DFT results

MoPd5 (P-62m) by r2SCAN -> bulk modulus 214 GPa
V5Pr4Si4O22 (#2) by r²SCAN+U -> bulk modulus 166 GPa
Al8Pd4Sr (#139) by r2SCAN -> bulk modulus 119 GPa
ZnZr2Si (#38) by r2SCAN -> bulk modulus 132 GPa